Computed values

Q: What does DFT (r2SCAN) give for EuCrO2 [P4/mmm]?
A: The maximum atomic magnetic moment μ_max is 6.55 μB, the saturation magnetic polarisation Js is 0.00 T, the magnitude of the spin polarisation of the Fermi-level density of states is 0.0 % and the E(lowest non-FM order) − E(FM) is -175 meV per magnetic atom.

Q: What does r2SCAN+rVV10 give for HgBeCrF4 [P4/n]?
A: The maximum atomic magnetic moment μ_max is 2.85 μB, the saturation magnetic polarisation Js is 0.00 T and the E(lowest non-FM order) − E(FM) is -152 meV per magnetic atom.